Calculations on cobalt replacing silicon (Co$_{Si}$) in orthorhombic magnesium silicon nitride in #33 (1 of 8 replaced) with HSE06 yield a theoretical widest gap in the density of states around E$_F$ of 2.482 eV, a theoretical E$_{gap}$ (HOMO-LUMO) of 2.482 eV, a total magnetization of the cell of 5 Bohr magnetons and a maximum local spin moment of 3.058 Bohr magnetons. As measured, undoped MgSiN2 (Pna21) has a band gap of 5.6 eV (X-ray emission and absorption).